{"formula": "cesium zirconium oxide (Cs4Zr5O12)", "sg": "P63/mmc", "xc": "r2SCAN+rVV10", "shear modulus [GPa]": 40, "Young's modulus [GPa]": 102}
{"formula": "zirconium copper arsenide (ZrCu2As2)", "sg": "P-3m1", "xc": "r²SCAN", "shear modulus [GPa]": 44, "Young's modulus [GPa]": 118}
{"formula": "KAg3Mg4P4O16", "sg": "P63", "xc": "r²SCAN", "shear modulus [GPa]": 21, "Young's modulus [GPa]": 56}
{"formula": "Li2ThI6", "sg": "P-31c", "xc": "r2SCAN+rVV10", "shear modulus [GPa]": 9, "Young's modulus [GPa]": 24}
{"formula": "intermetallic Cu2Au7", "sg": "P-31m", "xc": "r²SCAN", "shear modulus [GPa]": 24, "Young's modulus [GPa]": 70}
{"formula": "Cs4GeTe4", "sg": "P-43n", "xc": "r2SCAN+rVV10", "shear modulus [GPa]": 5, "Young's modulus [GPa]": 12}
{"formula": "NaY2Al7C7", "sg": "P-6m2", "xc": "r²SCAN", "shear modulus [GPa]": 93, "Young's modulus [GPa]": 225}
{"formula": "gallium monotelluride", "sg": "R3m", "xc": "r2SCAN+rVV10", "shear modulus [GPa]": 17, "Young's modulus [GPa]": 42}
{"formula": "actinium aluminum telluride (Ac3AlTe6)", "sg": "Cmc21", "xc": "r²SCAN", "shear modulus [GPa]": 15, "Young's modulus [GPa]": 39}
{"formula": "La5Sc3Ti3O18", "sg": "P-1", "xc": "r²SCAN", "shear modulus [GPa]": 84, "Young's modulus [GPa]": 217}
{"formula": "actinium molybdenum oxide (Ac2MoO6)", "sg": "I41/acd", "xc": "r²SCAN", "shear modulus [GPa]": 44, "Young's modulus [GPa]": 115}
{"formula": "barium magnesium copper phosphide (Ba2Mg2CuP3)", "sg": "P63/mmc", "xc": "r2SCAN+rVV10", "shear modulus [GPa]": 41, "Young's modulus [GPa]": 100}
{"formula": "molybdenum osmium iridium nitride (Mo6Os7Ir2N3)", "sg": "P-62m", "xc": "r²SCAN", "shear modulus [GPa]": 215, "Young's modulus [GPa]": 543}
{"formula": "intermetallic CaFe4Pt2", "sg": "P42/mnm", "xc": "r²SCAN", "shear modulus [GPa]": 40, "Young's modulus [GPa]": 108}
{"formula": "La15MoO16Se4S8", "sg": "Pmm2", "xc": "r²SCAN", "shear modulus [GPa]": 34, "Young's modulus [GPa]": 89}
{"formula": "Ba2LuNbO6", "sg": "Fm-3m", "xc": "DFT-LDA", "shear modulus [GPa]": 97, "Young's modulus [GPa]": 244}